{"compound": "CrCo", "space_group": "Pm-3m", "method": "PBEsol+DMFT", "maximum long-time d-shell magnetic moment in the paramagnetic phase [Bohr magnetons]": 1.834, "maximum instantaneous local moment of a d shell [Bohr magnetons]": 2.684, "QP mass enhancement": 3.401}
{"compound": "MnRh2In", "space_group": "P4/mmm", "system": "(001)-plane biaxial strain: +2%, cell clamped out of plane", "method": "PBEsol+DMFT", "maximum long-time d-shell magnetic moment in the paramagnetic phase [Bohr magnetons]": 4.069, "maximum instantaneous local moment of a d shell [Bohr magnetons]": 4.161}
{"compound": "Ti4Ru", "space_group": "R-3m", "method": "PBEsol+DMFT", "maximum long-time d-shell magnetic moment in the paramagnetic phase [Bohr magnetons]": 0.160, "maximum instantaneous local moment of a d shell [Bohr magnetons]": 1.667, "QP mass enhancement": 1.183}
{"compound": "HfNb3O8", "space_group": "R-3m", "system": "under biaxial strain of +2% in the (0001) plane", "method": "PBEsol+DMFT", "remark": "doubtful: the run may have ended in a false, metastable or unconverged electronic or spin state", "maximum long-time d-shell magnetic moment in the paramagnetic phase [Bohr magnetons]": 0.812, "maximum instantaneous local moment of a d shell [Bohr magnetons]": 1.589, "QP mass enhancement": 2.055}
{"compound": "lanthanum chromate(V)", "space_group": "C2/c", "method": "PBEsol+DMFT", "maximum long-time d-shell magnetic moment in the paramagnetic phase [Bohr magnetons]": 0.950, "maximum instantaneous local moment of a d shell [Bohr magnetons]": 1.795, "QP mass enhancement": 2.328}
{"compound": "MnFe2Zn", "space_group": "P4/mmm", "method": "PBEsol+DMFT", "maximum long-time d-shell magnetic moment in the paramagnetic phase [Bohr magnetons]": 2.186, "maximum instantaneous local moment of a d shell [Bohr magnetons]": 2.744}
{"compound": "CaNi3CuB", "space_group": "P6/mmm", "method": "PBEsol+DMFT", "maximum long-time d-shell magnetic moment in the paramagnetic phase [Bohr magnetons]": 0.033, "maximum instantaneous local moment of a d shell [Bohr magnetons]": 0.984, "QP mass enhancement": 1.178}
{"compound": "Ca3Cu2O5", "space_group": "Immm", "method": "PBEsol+DMFT", "remark": "doubtful: the run may have ended in a false, metastable or unconverged electronic or spin state", "maximum long-time d-shell magnetic moment in the paramagnetic phase [Bohr magnetons]": 0.531, "maximum instantaneous local moment of a d shell [Bohr magnetons]": 0.862, "QP mass enhancement": 5.226}
{"compound": "3R-niobium disulfide", "system": "at p = 4 GPa", "method": "PBEsol+DMFT", "maximum long-time d-shell magnetic moment in the paramagnetic phase [Bohr magnetons]": 0.231, "maximum instantaneous local moment of a d shell [Bohr magnetons]": 1.689, "QP mass enhancement": 1.156}
{"compound": "TiTa7", "space_group": "P4/mmm", "method": "PBEsol+DMFT", "maximum long-time d-shell magnetic moment in the paramagnetic phase [Bohr magnetons]": 0.295, "maximum instantaneous local moment of a d shell [Bohr magnetons]": 1.631, "QP mass enhancement": 1.053}
{"compound": "CrPt6Cu", "space_group": "I4/mmm", "method": "PBEsol+DMFT", "maximum long-time d-shell magnetic moment in the paramagnetic phase [Bohr magnetons]": 3.400, "maximum instantaneous local moment of a d shell [Bohr magnetons]": 3.675}
{"compound": "MnFe2Zn3", "space_group": "Cmmm", "method": "PBEsol+DMFT", "maximum long-time d-shell magnetic moment in the paramagnetic phase [Bohr magnetons]": 2.984, "maximum instantaneous local moment of a d shell [Bohr magnetons]": 3.236}